[r²SCAN+U+rVV10] Mn2Cs3F9 (space group C2): volume = 17 Å³ per atom
[HSE06] Ba4MgSb2Te2 (space group P-4m2): volume = 40 Å³ per atom
[PBE] TiCu2K2S4 (space group P42/mcm): volume = 23 Å³ per atom
[r²SCAN+rVV10] AuNa5Sb2 (space group Pmma): volume = 27 Å³ per atom